r2SCAN meta-GGA predicts that Cs2V3O8 (space group P4bm, No. 100) has an E_f of -2.60 eV/atom.
r2SCAN+rVV10 gives NaGaTe2 (space group I4/mcm, No. 140) an E_f of -0.71 eV/atom.
r2SCAN+U gives CuRu3O12 (space group R3c) an E_f of -0.78 eV/atom.
r2SCAN meta-GGA predicts that ZrRuZn4 (space group F-43m) has an E_f of -0.39 eV/atom.